extra Y atom in organosilicate low-k glass (SiCOH) with one methyl group bonded to each Si, charge state q = 0, lowest-energy site per supercell, averaged over supercells / DD-PBE0 on r2SCAN geometries (remark: not checked against measurements; the glass is a bond-switching model) / formation energy with μ_Y set to the energy of an isolated Y atom -2.66 eV
non-crystalline In–Ga–Zn oxide with [In]:[Ga]:[Zn] = 1:1:4, O atom (bonded to 1 Ga and 3 Zn; 3.46 Å from the defect) at an O vacancy with one H 4.2 Å away (charge -1; as H on metal; the missing O was bonded to 4 Zn; the metals nearest to the vacant site are Zn at 1.5 Å, Zn at 1.7 Å, In at 2.1 Å, Zn at 2.7 Å and Zn at 3.3 Å) / r²SCAN (remark: not checked against measurements; a learned potential made the glass; it may ionize in a larger cell; metals trap two of the electrons, and in HSE06 such forms are almost never as stable as charge +1; without the cell's charged background, about 0.2 eV higher per unit of positive charge; with the core hole its sign may differ) / O 1s binding energy shift in the initial-state approximation, relative to the O mean in the pristine film 0.56 eV / initial-state ΔBE(O 1s) vs. the same atom without the defect -0.16 eV